DFT results

bilayer WSSe at the midpoint between AbA/BcB and AbA/CaC stacking (bottom layer Se-W-S, top layer S-W-Se, read upward), biaxial strain ε = -4%, site order: bottom to top, uppercase = anion
functional: HSE06-D3(BJ) on r²SCAN+rVV10 geometries
remark: not checked against measurements; sensitive to the layer spacing, which this method didn't relax
energy relative to AbA BcB stacking: 26.05 meV per unit cell

bilayer of H-MoSTe (S-Mo-Te from the bottom) in AbA CaC stacking, stacking order: bottom → top, anions: uppercase
functional: LDA
remark: not checked against measurements; rough, as the gap is nearly or fully closed
energy relative to AbA BcB stacking: 25.33 meV per unit cell
interlayer spacing between the facing atomic planes: 3.166 Å
electrostatic potential step (vacuum above minus below): 2565.8 mV
interlayer shear mode of rigid layers: 16.3 cm-1
interlayer breathing mode of rigid layers: 30.2 cm-1

a parallel bilayer of H-WTe2 with its upper layer shifted 5/12 of the cell's long diagonal from AbA AbA stacking, sites lettered from the bottom, anions in capitals, AbA BcB is at 1/3
functional: r²SCAN+rVV10
remark: not checked against measurements
energy relative to AbA BcB stacking: 10.24 meV per unit cell
interlayer spacing between the facing atomic planes: 3.666 Å
electrostatic potential step (vacuum above minus below): -31.8 mV